First-principles data

Sr2Hf3O8 in C2/m, at 4.5 GPa | HSE06 | calculated energy gap: 5.97 eV
BaCaCO₃F₂ in P6₃/mmc | r2SCAN+D4 | calculated energy gap: 5.70 eV